Q: What does PBEsol at r²SCAN's lattice give for a Si$_{\mathrm{Al}}$-Hf$_{\mathrm{Al}}$ pair in rhombohedral perovskite LAO (C1-symmetric defect with net charge +2)?
A: The ⟨d(Si–O)⟩ over 6 O neighbors of the defect Si is 1.811 Å.